Calculated properties

low-density amorphous InGaZnO$_4$ (5.53 g/cm³), O atom (bonded to 1 Ga and 2 Zn; 2.84 Å from the defect) at interstitial H (charge -1; as H on metal; nearest metals Ga at 1.6 Å, Zn at 1.7 Å, Ga at 3.1 Å, Ga at 3.1 Å and Ga at 3.1 Å)
functional: DFT (r2SCAN)
remark: not checked against measurements; a learned potential made the glass; usually not the lowest form at this charge; without the cell's charged background, about 0.2 eV higher per unit of positive charge; with the core hole its sign may differ
initial-state O 1s binding-energy shift (relative to its element's mean in the defect-free film): -0.45 eV
initial-state O 1s binding-energy shift (relative to the same atom without the defect): -0.33 eV

amorphous 1:3:2 indium-gallium-zinc oxide, O atom (bonded to 1 Ga and 2 Zn at 1.85 to 1.94 Å), defect-free, quenched sample 3
functional: DFT (r2SCAN)
remark: such values missed their lab check; a learned potential made the glass
quadrupole coupling C_Q of ¹⁷O: 5.03 MHz
field-gradient asymmetry η: 0.38

2H-MoS$_2$, O dopant on a S site next to a W dopant on a Mo site, 2H polytype, at the measured lattice, charge 0, Cs symmetry, local vibrational mode: the 2nd highest of 3
functional: DFT (PBEsol)
remark: may lie within the host's longitudinal optical band
harmonic wavenumber: 490 cm-1

intact O$_2$ molecule in the interstitial space of amorphous In–Ga–Zn oxide (In/Ga/Zn = 1/2/1), at a site beside a void where it rests at charge 0 as a triplet O2 molecule, with O bonded to no metal, and O bonded to no metal
functional: DD-PBE0
remark: a learned potential made the glass; not checked against measurements, and a related check on crystals missed; one site in one model
transition level below conduction band (0/-2): 1.03 eV
transition level below conduction band (0/-1): 1.23 eV
transition level below conduction band (-1/-2): 0.83 eV

amorphous 2:1:3 indium-gallium-zinc oxide, In atom (neighbours O at 2.12, 2.21, 2.22, 2.23, 2.29 and 2.31 Å; nearest metal Zn at 3.06 Å; 3.09 Å from the defect) at interstitial H (charge 0; as H on metal; nearest metals Zn at 1.7 Å, In at 2.0 Å, Zn at 2.8 Å, Zn at 2.9 Å and Zn at 3.0 Å)
functional: HSE06 on r2SCAN geometries
remark: a learned potential made the glass; the structure isn't a minimum in HSE06; this method's Ga and In couplings were 30 to 70% too small in two measured radicals; the isotropic part lacks core polarization; this form is never the stable one in HSE06
isotropic ¹¹⁵In hyperfine coupling: -37.3 MHz
principal ¹¹⁵In hyperfine value (smallest in size): -36.5 MHz
principal ¹¹⁵In hyperfine value (middle in size): -37.0 MHz
principal ¹¹⁵In hyperfine value (largest in size): -38.5 MHz

W (110), bare, reaction MeSH → CH3S* + H* (by C-H scission; MeSH = methanethiol), 1.13 nm² cell, gas at 10 Pa
functional: transition-state theory on r2SCAN+rVV10
remark: this method missed its lab check on sticking probabilities; assumes that the H is carried off; with estimated vibrations
log10 of the net rate per site in s⁻¹, ignoring competing reactions (150 °C): 4.5
log10 of the net rate per site in s⁻¹, ignoring competing reactions (250 °C): 4.5
log10 of the net rate per site in s⁻¹, ignoring competing reactions (350 °C): 4.5
log10 of the net rate per site in s⁻¹, ignoring competing reactions (450 °C): 4.5

c-Si, Sn–vacancy pair, charge 0, spin 1, about D3d symmetry, nucleus: Si with 3 Si at 2.35 to 2.40 Å and 1 Sn at 2.86 Å, with the most spin, mean of 6 alike
functional: hybrid DFT (HSE06)
remark: the ground state is unsure; the isotropic part lacks core polarization
principal ²⁹Si hyperfine value (smallest in size): -61.5 MHz
principal ²⁹Si hyperfine value (middle in size): -61.7 MHz
principal ²⁹Si hyperfine value (largest in size): -95.9 MHz

an extra Cu atom in amorphous SiO2 with one OH group to six Si, charge +2, Fermi level at mid-gap, mean over cells' lowest sites
functional: HSE06 on r2SCAN geometries
remark: not checked against measurements; the glass is a bond-switching model
solution energy (against a free Cu atom): 0.23 eV